DFT results

With r2SCAN meta-GGA, we obtain for the V_As–Be_Ga center in zinc blende gallium arsenide (F-43m) (net charge 0 e) (remark: such values missed their lab check, which had only other elements; one k-point can split like atoms by about 0.3 eV) a ΔE_B(Ga 2p) relative to the perfect crystal (initial state, mean of 2 atoms 2.9 Å from the defect centre) of 0.42 eV, an initial-state Ga 2p BE shift vs. pristine bulk (one atom, 3.6 Å from defect center) of 0.66 eV, a ΔE_B(Ga 2p) relative to the perfect crystal (initial state, mean of 2 atoms 4.0 Å from the defect centre) of -0.05 eV and a ΔE_B(Ga 2p) relative to the perfect crystal (initial state, mean of 3 atoms 4.8 Å from the defect centre) of -0.04 eV.